DFT results

compound	symmetry	case	theory	remark	result
tetragonal Zn3Ca2Sr	P4/mmm, #123	(110) surface, 5.2 Å film	HSE06	doubtful: it includes the strain energy of another functional's geometry	E_surf 0.6 J/m2
tetragonal Zn3YCa2	P4/mmm, #123	-	PBEsol	without LO-TO splitting	highest phonon wavenumber at q = 0 (without LO–TO splitting) 177 cm^-1